RhHg<sub>2</sub> (No. 123)
functional: DFT-r2SCAN
net magnetization: 0.00 μB per atom

Li<sub>2</sub>CaTiO<sub>4</sub> (No. 121)
functional: r2SCAN, static, by perturbation theory
static powder d<sub>eff</sub>: 4.04 pm/V
largest static nonlinear optical coefficient d for parallel polarisations: 5.52 pm/V

Ca<sub>4</sub>InSb (No. 31)
functional: DFT-r2SCAN
computed minimum direct band gap: 0.11 eV

CrOBr (Pmmn)
functional: r2SCAN+U+rVV10
remark: the magnetic order is undecided
largest atomic magnetic moment: 2.47 μ_B
μ<sub>0M</sub>: 0.67 T
energy advantage of parallel spin alignment over the best alternative arrangement: 0.0 meV per magnetic atom

TlAgTe (No. 62)
functional: DFT-HSE06
computed band gap: 1.09 eV

YRhSi<sub>3</sub> (No. 107)
functional: DFT-PBEsol
cell volume per atom: 16.6 Å3/atom

2H-YCuO<sub>2</sub> (No. 194)
functional: r2SCAN+rVV10
ΔH<sub>f</sub>: -2.61 eV/atom

tetragonal Na3PS4 (P-421c)
functional: a fit to the RPA's screening (on r2SCAN's bands)
inverse screening length: 1.22 Å⁻¹

PI<sub>3</sub> (No. 185)
functional: DFT-HSE06
computed band gap: 2.62 eV

NaPb<sub>2</sub>SbS<sub>4</sub> (No. 42)
functional: DFT-r2SCAN
cell volume per atom: 25.8 Å3/atom

MnCrO<sub>4</sub> (No. 65)
functional: DFT-r2SCAN
net magnetization: 0.00 μB per atom
observed: Mn0.5Cr0.5O2 (alloy, orthorhombically distorted rutile, CaCl2 type, Pnnm): saturation moment per atom 0.107 μB

MgVFe<sub>4</sub>Si<sub>2</sub> (No. 123)
functional: DFT-r2SCAN
ΔH<sub>f</sub>: -0.14 eV/atom

Na<sub>2</sub>Sr<sub>2</sub>PbO<sub>5</sub> (No. 5)
functional: r2SCAN, quasi-harmonic to first order
α<sub>V</sub>/3 at 300 K (r2SCAN): 11.0 ×10⁻⁶ K⁻¹
r2SCAN average linear TEC in the range 300–1000 K: 11.9 ×10⁻⁶ K⁻¹
r2SCAN Grüneisen parameter γ at 300 K: 1.04
r2SCAN thermal pressure coefficient at 300 K: 2.47 MPa/K

LiBe<sub>2</sub>F<sub>5</sub> (No. 20)
functional: r2SCAN+rVV10
remark: without LO-TO splitting
highest Γ-point phonon frequency: 941 cm⁻¹

Cs<sub>2</sub>WO<sub>4</sub> (No. 160)
functional: DFT-r2SCAN
high-frequency dielectric constant: 2.22
lowest optical phonon frequency at Γ: -35 cm⁻¹
maximum phonon frequency ω<sub>max</sub> at Γ (with NAC): 941 cm⁻¹

Nb<sub>2</sub>CN (No. 166)
functional: r2SCAN with the coupling to phonons
linear specific heat coefficient at the r2SCAN level: 4.82 mJ/(mol K²)